Calculated properties

We ran HSE06 hybrid DFT on Sr3GeO5 [I4cm] and found that its magnetic moment is 0.00 μB per atom.